{"formula": "BiPbP12", "sg": "No. 2", "xc": "PBEsol", "remark": "doubtful: the cell and its end members may not have kept one structure", "alloy formation enthalpy from the C2/m parent compounds BiP6 and PbP6 [meV per atom]": 1.105}